At the DD-r2SCAN level, C(O) in baddeleyite-type hafnium dioxide (on the O site with 3 Hf neighbours at a mean 2.08 Å, net spin 1 μB at charge +1 and 0 μB at charge 0, in a metastable form at charge 0) (remark: it has rearranged away from the named sites; one charge is never the lowest (negative U); such values missed their lab check) shows a PL band width W(0 K) for electron capture by the +1 state of 0.43 eV. At the rev-vdW-DF2//r2SCAN+rVV10 level, the reaction O-H* + Si(OEt)4 → O-Si(OEt)3* + EtOH (first ligand exchange) on α-cristobalite SiO₂(101) with 4.9 single Si-OH groups per nm² (1.63 nm² cell) (remark: r2SCAN+rVV10 missed its lab check on barriers) shows an activation barrier from the adsorbed state of 1.25 eV, a transition-state energy relative to the separated reactants of 0.06 eV and a reverse activation energy from the adsorbed products of 1.36 eV. According to r2SCAN on r2SCAN+rVV10 geometries, a Nb atom (in Cl4Nb; bonded to 4 Cl, and to 3 O of the surface) of reacted NbCl5 (split into Cl4Nb (on Al and O) and Cl (on Al)) on Al₂O₃(0001) (α phase, clean surface) (coverage 0.73 per nm²) (remark: other products may be lower; less sure, as electrons probably drifted into a level that the hole pulls down) has a Q_Bader of Nb (final state, incl. core-hole charge) of 2.23 e and an adsorbate's uptake of Bader electrons in response to core ionisation (overstates the charge transfer) of 0.60. At the G0W0 from r2SCAN + r2SCAN relaxation energies level, Pᵢ in zircon-type hafnium orthosilicate (remark: a lower state may be missing; the host's gap may be too narrow; not converged with the cell's size; not checked against measurements) shows a (−/3−) defect level above the top of the valence band of 5.78 eV. According to PBEsol (partly with r2SCAN force constants) + T-matrix and Boltzmann transport, P(Si) in β-silicon carbide (charge +1, no free-carrier scattering, 1e20 defects/cm³) (remark: the same calculation in r2SCAN missed its lab check on dopants that give free carriers; the defect's scattering is probably a little low) has a mean defect scattering rate of 2 THz phonons of 0.0043 ns⁻¹, a mean defect scattering rate of 3 THz phonons of 0.020 ns⁻¹, a mean defect scattering rate of 4 THz phonons of 0.069 ns⁻¹, a mean defect scattering rate of 6 THz phonons of 0.70 ns⁻¹, a mean defect scattering rate of 8 THz phonons of 4.0 ns⁻¹ and a mean defect scattering rate of 12 THz phonons of 5.2 ns⁻¹. According to r²SCAN, an In atom (bonded to 5 O; 3.81 Å from the defect) at interstitial H (charge -1; as H on metal; nearest metals In at 1.7 Å, Ga at 1.9 Å, Zn at 2.9 Å, Ga at 3.0 Å and Ga at 3.2 Å) in amorphous In-Ga-Zn-O (In:Ga:Zn = 3:1:2) (remark: not checked against measurements; a learned potential made the glass; usually not the lowest form at this charge; without the cell's charged background, about 0.2 eV higher per unit of positive charge; with the core hole its sign may differ) has an initial-state contribution to the In 1s binding energy shift from the average over In atoms in the defect-free film of -0.19 eV and an initial-state In 1s core-level binding energy shift relative to the same atom in the defect-free structure of 0.04 eV. According to rev-vdW-DF2//r2SCAN+rVV10, the reaction Ge-H* + Hf(NEtMe)4 → Ge-Hf(NEtMe)3* + HNEtMe (ligand exchange on a hydrogen-ended surface) on H-saturated Ge(100)-(2×1) dimer surface, one H per dimer atom (1.28 nm² cell) (remark: not checked against measurements) has a precursor-state adsorption energy before reaction (negative = bound) of -0.76 eV, a ΔE_rxn from the separated reactants to the separated products of -0.51 eV, an E(adsorbed products) − E(separated reactants), before desorption of -0.86 eV and a product desorption energy of 0.35 eV. At the B3LYP-D4/C-PCM with no outer waters level, the aqueous [Bi(C₆H₅O₇)(H₂O)₄] complex (distorted capped trigonal prismatic, singlet, ligand bound by 1 alcohol O and 2 carboxyl O, protonated at carboxyl O; ligand, in any protonation state: citrate) shows a harmonic wavenumber of the highest-frequency mode of 3832 cm^-1. According to HSE06, wurtzite AlN with Ca on 16.7% of the cation sites and Ti on 16.7% of the cation sites (stress-free, one quasi-random Al32Ca8Ti8N48 cell, single domain) (remark: not checked against measurements) has a stiffness coefficient C11 of 290 GPa, a stiffness coefficient C12 of 132 GPa, a stiffness coefficient C13 of 112 GPa, a stiffness coefficient C33 of 240 GPa and a stiffness coefficient C44 of 87 GPa. At the r2SCAN+rVV10 level, a ferroelectric Pca2_1 Hf₀.₅Zr₀.₅O₂(001) film sandwiched between Hf(0001) electrodes under short-circuit conditions (8 cation planes thick, ordered alloy, hcp Hf strained to fit the film, abrupt single-domain model, polarization counted from cubic fluorite, at the interface that the polarization points away from) (remark: not checked against measurements; the electrode is strained by up to 5.1%) shows an interface distance d from the film's terminal cations to the electrode's first atomic layer of 2.90 Å, an interface-plane rumpling on the electrode side of 0.34 Å, a Bader charge summed over the near half of the electrode, per interface area of 5.83 e/nm², an average Bader charge per O atom in the film's outermost O layer of -1.39 e and a max. height of film O above the film's terminating cation layer of 1.74 Å. At the r2SCAN+rVV10 level, the reaction [C5H5N]* + Ru(chd)(CO)3 → [C5H5N]Ru(chd)(CO)2* + CO (Ru(chd)(CO)3 = tricarbonyl(1,3-cyclohexadiene)ruthenium) at a full inhibitor layer of pyridine (bound by pyridine → pyridine*; 2.5 per nm²) on clean (0001) surface of ruthenium (1.57 nm² cell) shows a net Bader charge of the reacting N atom at the TS of -1.10 e, a net Bader charge of the reacting Ru atom at the TS of 0.81 e and a net Bader charge of the reacting C atom at the TS of 1.10 e. At the scalar-relativistic r2SCAN level, an isolated pair of neutral Nb and Tc atoms (lowest electronic state found) shows a highest occupied molecular orbital energy at a separation of 0.3 Å of -3.15 eV, a highest occupied molecular orbital energy at a separation of 0.35 Å of -3.15 eV, a highest occupied molecular orbital energy at a separation of 0.4 Å of -2.92 eV, a highest occupied molecular orbital energy at a separation of 0.45 Å of -3.14 eV, a highest occupied molecular orbital energy at a separation of 0.5 Å of -3.09 eV and a highest occupied molecular orbital energy at a separation of 0.6 Å of -2.83 eV.